{"formula": "CaGe2", "sg": "P-3m1", "case": "Sr substituting for Ca (7-fold site), 1 in 12", "xc": "DFT (r2SCAN)", "density of states N(E) averaged over approximately E_F ± 0.4 eV [states/eV per atom]": 0.201}
{"formula": "tetragonal YCu4P2", "sg": "#136", "case": "neutral yttrium-site vacancy, 28-atom cell", "xc": "hybrid DFT (HSE06)", "density of states N(E) averaged over approximately E_F ± 0.4 eV [states/eV per atom]": 0.150}
{"formula": "Pt4In7Fe", "sg": "Immm", "case": "close pair", "xc": "TM", "density of states N(E) averaged over approximately E_F ± 0.4 eV [states/eV per atom]": 0.490, "spin polarization near the Fermi level [%]": -27.98, "total magnetic moment per cell [μB]": 6.264, "maximum atom-resolved spin moment [μB]": 3.137}
{"formula": "Rh3Ga2Al2", "sg": "R-3m", "case": "Pb substituting for Al, 1 in 8", "xc": "r2SCAN-L", "density of states N(E) averaged over approximately E_F ± 0.4 eV [states/eV per atom]": 0.413}
{"formula": "tetragonal Ti2Pt9Ge", "sg": "#123", "case": "neutral titanium-site vacancy, 24-atom cell", "xc": "SCAN", "density of states N(E) averaged over approximately E_F ± 0.4 eV [states/eV per atom]": 0.506}
{"formula": "tetragonal SrIrBN", "sg": "#129", "case": "substitutional oxygen on the nitrogen site, 1 in 8", "xc": "HISS", "remark": "doubtful: the cell isn't fully relaxed", "density of states N(E) averaged over approximately E_F ± 0.4 eV [states/eV per atom]": 0.208}
{"formula": "tetragonal PtNi3", "sg": "#139", "xc": "r2SCAN+rVV10", "density of states N(E) averaged over approximately E_F ± 0.4 eV [states/eV per atom]": 1.114, "spin polarization near the Fermi level [%]": -75.33, "maximum atom-resolved spin moment [μB]": 0.870}
{"formula": "VIr2Al8", "sg": "Immm", "xc": "DFT (r2SCAN)", "density of states N(E) averaged over approximately E_F ± 0.4 eV [states/eV per atom]": 0.186}
{"formula": "orthorhombic Fe4GaAl3", "sg": "#47", "case": "substitutional ruthenium on the iron site (next to 8 Al), 1 in 16", "xc": "DFT (PBEsol)", "density of states N(E) averaged over approximately E_F ± 0.4 eV [states/eV per atom]": 1.057, "spin polarization near the Fermi level [%]": -57.80, "total magnetic moment per cell [μB]": 10.98, "maximum atom-resolved spin moment [μB]": 1.096}
{"formula": "Ca2La2Ir", "sg": "P2/m", "case": "Pt substituting for Ir, 1 in 6", "xc": "hybrid DFT (HSE06)", "density of states N(E) averaged over approximately E_F ± 0.4 eV [states/eV per atom]": 0.766}
{"formula": "trigonal Ga7AlN5P3", "sg": "#156", "case": "substitutional oxygen on the nitrogen site (site 5 of 5), 1 in 15", "xc": "vdW-DF2", "density of states N(E) averaged over approximately E_F ± 0.4 eV [states/eV per atom]": 0.069}
{"formula": "orthorhombic CaCuSn", "sg": "#62", "case": "substitutional lead on the tin site, 1 in 8", "xc": "DFT (LDA)", "density of states N(E) averaged over approximately E_F ± 0.4 eV [states/eV per atom]": 0.437}
{"formula": "orthorhombic MgLa2Zn4Si3", "sg": "#21", "xc": "DFT (r2SCAN)", "density of states N(E) averaged over approximately E_F ± 0.4 eV [states/eV per atom]": 0.302}
{"formula": "kotulskite (PdTe)", "sg": "P63/mmc", "xc": "DFT (PBEsol)", "density of states N(E) averaged over approximately E_F ± 0.4 eV [states/eV per atom]": 0.503}
{"formula": "tetragonal Mg4YPt2", "sg": "#136", "xc": "hybrid DFT (HSE06)", "density of states N(E) averaged over approximately E_F ± 0.4 eV [states/eV per atom]": 0.428}
{"formula": "cubic Sr8Rh5", "sg": "#221", "case": "neutral rhodium-site vacancy (site 3 of 3), 26-atom cell", "xc": "DFT (PBEsol)", "density of states N(E) averaged over approximately E_F ± 0.4 eV [states/eV per atom]": 0.654}
{"formula": "cubic WSTe", "sg": "#216", "case": "substitutional bromine on the sulfur site, 1 in 16", "xc": "hybrid DFT (HSE06)", "remark": "doubtful: the cells may differ in a second way, such as a distortion that only some of them made, so their differences needn't come from the stated change", "density of states N(E) averaged over approximately E_F ± 0.4 eV [states/eV per atom]": 0.438}
{"formula": "orthorhombic Ti3S", "sg": "#63", "case": "substitutional chlorine on the sulfur site, 1 in 6", "xc": "DFT (PBEsol)", "density of states N(E) averaged over approximately E_F ± 0.4 eV [states/eV per atom]": 0.820}
{"formula": "cubic Cu2In", "sg": "#227", "case": "substitutional cadmium on the indium site, 1 in 8", "xc": "vdW-DF-cx", "remark": "doubtful", "density of states N(E) averaged over approximately E_F ± 0.4 eV [states/eV per atom]": 0.331}
{"formula": "orthorhombic LaCoPdSb2", "sg": "#67", "case": "substitutional manganese on the cobalt site, 1 in 6", "xc": "DFT (r2SCAN)", "remark": "doubtful", "density of states N(E) averaged over approximately E_F ± 0.4 eV [states/eV per atom]": 0.481, "spin polarization near the Fermi level [%]": -2.71, "total magnetic moment per cell [μB]": 2.988, "maximum atom-resolved spin moment [μB]": 3.649}
{"formula": "monoclinic HfZrTiNi4As4", "sg": "#6", "case": "substitutional tantalum on the titanium site, 1 in 4", "xc": "AM05", "density of states N(E) averaged over approximately E_F ± 0.4 eV [states/eV per atom]": 0.429}
{"formula": "orthorhombic NiPS", "sg": "#29", "xc": "HSE12s", "density of states N(E) averaged over approximately E_F ± 0.4 eV [states/eV per atom]": 0.462}
{"formula": "trigonal HfZrTaSe6", "sg": "#156", "case": "substitutional tellurium on the selenium site (site 2 of 6), 1 in 24", "xc": "OFR2", "density of states N(E) averaged over approximately E_F ± 0.4 eV [states/eV per atom]": 0.293}
{"formula": "cubic Cr (elemental chromium)", "sg": "#229", "case": "neutral oxygen at an interstitial site, 32-atom cell", "xc": "DFT (PBEsol)", "density of states N(E) averaged over approximately E_F ± 0.4 eV [states/eV per atom]": 0.811}